Calculated properties

Within r2SCAN, the CoNiSi2 (010) surface in Pmc21, No. 26 (17.2 Å film) is found to have a WF of 4.16 eV.
the hcp Lu (0001) surface (13.4 Å film) was studied in PBE (remark: doubtful: the cell isn't fully relaxed), where its WF equals 3.21 eV. In experiments on Lu (P63/mmc), the work function is 3.14 eV (thermionic).
the PtAuIn4 (11-20) surface in R-3m, No. 166 (7.0 Å film) was studied in PBEsol, where its WF equals 4.30 eV.
Within optB86b-vdW, the CoNiGeSi (010) surface in Pmn21, No. 31 (5.3 Å film) is found to have a WF of 4.83 eV.